Simulation summary

rVV10 predicts that SnPt$_3$S$_3$Se$_5$ (Pm, no. 6) has a density of states within about 0.4 eV of the Fermi level of 0.182 states/eV per atom. SG4 predicts that the $\mathrm{Pt_{i}}^{0}$ defect in Pt$_2$PdF$_9$ (P321, no. 150) (36 atoms/cell) (remark: doubtful: a missing or small moment may come from starting with too little spin, or none) has a density of states within about 0.4 eV of the Fermi level of 0.391 states/eV per atom.